DFT results

Q: What does r2SCAN give for La4O4SSe2 (space group Amm2) (absolute temperature 300 K)?
A: The cubic-to-harmonic force ratio in percent at classical thermal displacements is 15, the % of heat-carrying phonon scattering from 4ph processes is 6 and the coherence contribution to lattice thermal conductivity in percent is 6.

Q: What does r2SCAN give for SrY2O4 (strontium yttrate) (space group Cmcm) (absolute temperature 300 K)?
A: The phonon frequency below which 50% of the heat is carried for a grain size of 100 nm is 108 cm⁻¹ and the phonon frequency below which 90% of the heat is carried for a grain size of 100 nm is 227 cm⁻¹.

Q: What does r2SCAN+rVV10 give for WMo3Se2S6 (space group P-6m2) (at 600 K)?
A: The median heat-carrier speed in the least thermally conductive direction is 1.5 km s⁻¹ and the median lifetime of the phonons responsible for heat conduction along the hardest heat-flow direction is 41 ps.

Task: estimate the r2SCAN+rVV10 result for EuMg2Sb2 (space group P-3m1).
Answer: DOS-weighted average phonon frequency ω_av 145 cm⁻¹, Debye temperature θ_D from the average phonon frequency 278 K, largest phonon band gap 55 cm⁻¹, zero-point vibrational energy (ZPVE) 26.9 meV/atom and specific heat capacity at constant volume c_V (T = 298 K) 0.267 J/(g K)

Q: What does r2SCAN + spin-orbit coupling give for C14 HfAl2 (space group P63/mmc) (remark: The undoped crystal's own electrons and holes change the coefficient by 10 μV/K or more up to 10²¹ per cm³ at 300 K, up to 10²¹ at 600 K and up to 10²¹ at 900 K, and the second set's often at heavier doping and lower temperature too. Those values, of which some even have their sign reversed, hang on the overlap, and on giving electrons and holes the same relaxation time. HSE06 gives these bands no gap)?
A: The Seebeck coefficient α at room temperature without doping is -11 μV K⁻¹, the Seebeck coefficient α at 600 K without doping is -5 μV K⁻¹ and the Seebeck coefficient α at 900 K without doping is -8 μV K⁻¹.

Task: estimate the HSE06 + spin-orbit coupling result for electrons in Ba2ZrTiS6 (space group R-3m).
Answer: maximum power factor divided by relaxation time at room temperature with a Seebeck coefficient magnitude of at least 100 μV/K 2.1 ×10¹⁰ W/(m K² s), maximum power factor divided by relaxation time at 600 K with a Seebeck coefficient magnitude of at least 100 μV/K 6.2 ×10¹⁰ W/(m K² s) and maximum power factor divided by relaxation time at 900 K with a Seebeck coefficient magnitude of at least 100 μV/K 19 ×10¹⁰ W/(m K² s)

Q: What does r2SCAN+rVV10 and r2SCAN give for F2I2O6Sn (space group P21)?
A: The elastic stiffness constant C11 is 99.9 GPa, the elastic stiffness constant C12 is 19.5 GPa, the elastic stiffness constant C13 is 31.1 GPa, the elastic stiffness constant C22 is 57.4 GPa, the elastic stiffness constant C23 is 22.8 GPa and the elastic stiffness constant C33 is 83.8 GPa.

Task: estimate the r2SCAN+U and HSE06 result for FeO12P3SnSr (space group R-3).
Answer: clamped-ion dielectric permittivity ε(∞) 2.87, ionic dielectric constant ε_ion 7.45, refraction index 1.70, Δn 0.023, reflectivity below the band gap 0.067 and clamped-ion polarisability 21.7 Å³ per formula unit